Computed values

| formula | space group | system | method | strain normal to the (0001) plane [%] |
|---|---|---|---|---|
| InGaO3 | R3c | +3% biaxial strain in the (0001) plane | PBEsol | -2.487 |